DFT results

According to DFT (PBE), the (11-20) surface of MgSnBi2 (R3m) (7.3 Å film) has a mean distance to the nearest neighbour of 2.915 Å, a distance between the film's outermost nuclei of 5.612 Å and a shortest distance between two atoms of 2.877 Å.
According to MACE-MPA-0 (machine-learned potential), BrCl2H2KO (Pc) (remark: doubtful) has a formation energy of -1.20 eV/atom.
According to MACE-MPA-0 (machine-learned potential), NbRu5TaTi3 (Pm) has a formation energy of -0.57 eV/atom.
According to DFT (LDA), InGa5P3Sb3 (Cm) has a computed band gap of 0.00 eV.
According to optB88-vdW, I2LaO2Y (Imma) (remark: doubtful: it includes the strain energy of another functional's geometry) has a formation energy of -3.22 eV/atom.
At the DFT (PBEsol) level, Ru (Fm-3m) (remark: doubtful) shows a density of 12.56 g/cm³. Measurements on Ru (hcp, P63/mmc) find a density of 12.36 g/cm³ (293 K, X-ray diffraction).
At the DFT (LDA) level, S10Sn4Ti (C2/m) (remark: doubtful: the gap is so narrow that the bands may be inverted) shows an electron effective mass of 1.31 m_e.
At the DFT (PBEsol) level, ZrInC2 (P2/m) shows a lattice constant a of 5.648 Å, a lattice constant b of 3.389 Å, a lattice constant c of 8.246 Å, a density of 7.263 g/cm³, a mean distance to the nearest neighbour of 2.323 Å and a β of the conventional cell of 91.63 °.
At the DFT (PBEsol) level, the (001) surface of MgC2 (I4/mmm) (14.1 Å film) shows a computed smallest direct gap of 2.487 eV.
According to DFT (PBE), V_Pt (q = 0) in NiAs-type PtSn (Sn-rich limit, 32-atom supercell) has a formation energy of 0.17 eV.
According to DFT (PBEsol), CaMg3Te8 (R-3) (remark: doubtful) has an electron effective mass of 0.56 m_e.
According to DFT (PBEsol), a (11-20)-oriented C2NbSi surface (P3m1) (thickness t = 4.8 Å) has a density of states within about 0.2 eV of the Fermi level of 0.355 states/eV per atom.
According to DFT (r2SCAN), a (110)-oriented TaW surface (Pm-3m) (thickness t = 11.5 Å) has a density of states within about 0.2 eV of the Fermi level of 0.776 states/eV per atom.
According to PBE+D3(BJ), Ge_Sn (q = 0) in GeSe4Sn (P2/m) (24-atom supercell under +1.5% (100) biaxial strain ({0001} of the parent hexagonal lattice)) has a mean outward shift of the defect site's first shell of neighbours of -0.110 Å and a largest shift of a host atom of 0.119 Å.
According to DFT (LDA), a (11-20)-oriented As4Ga5P surface (R3m) (thickness t = 4.0 Å) (remark: doubtful: it includes the strain energy of another functional's geometry) has a surface energy of 0.66 J/m2.
According to DFT (PBEsol), a (110)-oriented Co2FeNi3 surface (P4mm) (thickness t = 3.5 Å) has a work function of 4.84 eV.
According to DFT (PBE), Hf2LaNaO6 (I-42m) has a volume of 13.6 Å³/atom.
According to WC, CuIr (P-6m2) has a density of states within about 0.2 eV of the Fermi level of 1.166 states/eV per atom and a mean Fermi velocity of 3.060 10⁵ m/s.
At the DFT (r2SCAN) level, a (100)-oriented GeSiW surface (Cmmm) (thickness t = 4.7 Å) shows a work function of 4.87 eV.
According to PBE+D3(BJ), an isolated sheet of monoclinic gallium(II) telluride (1 layer thick) (remark: doubtful: the k-mesh, or the interpolation on it, may be too coarse) has an electron affinity of 3.73 eV.
According to r2SCAN+D3(BJ), a (11-20)-oriented AsGa4P2Sb surface (R3m) (thickness t = 10.2 Å) (remark: doubtful: it includes the strain energy of another functional's geometry) has a surface energy of 0.77 J/m2.
At the PBEsol+D3(BJ) level, V_Al (q = 0) (6-fold site) in Al2GaInO6 (Cm) (30-site supercell, all Δμ = 0 relative to the elemental phases) (remark: doubtful: it includes the strain energy of another functional's geometry) shows a formation energy of 12.58 eV.
At the DFT (r2SCAN) level, Pt_Si (q = 0) (next to 2 Pt, 3 Si, 1 Ti and 4 Zr) in PtSi4TiZr2 (Pm) (32-site supercell, all Δμ = 0 relative to the elemental phases) shows a formation energy of -0.89 eV.
According to r2SCAN+rVV10, Ti2Sn2MoSe10 (C2) has a density of states within about 0.4 eV of the Fermi level of 0.415 states/eV per atom.